DFT results

## Ti-for-Zr substitution in a metal-insulator-metal structure of orthorhombic Hf0.5Zr0.5O2 with TiN(111) contacts, 2.8 Å off the electrode's outermost plane at interface 1, site: 6 O, 6.3×10¹³ per cm²
DFT (r2SCAN) results
remark: one site in one model; includes another atom's leaving its site; the oxide holds a little charge at the Fermi level; only its sign was checked against measurements
shift of the electron barrier (positive if the effective work function rises): 0.05 eV

## H_O in an amorphous-Al2O3 stack between W(110) electrodes carrying 6.2×10¹⁴ additional O per cm², interface 1, 1.5 Å from the electrode's outermost plane, site bonded to 1 Al and 3 W, 8.8×10¹³ /cm²
DFT (r2SCAN) results
remark: one site in one model; the defect moves or rebonds away from this site; another form of the defect shifts it differently; only its sign was checked against measurements
shift of the electron barrier (positive if the effective work function rises): 0.19 eV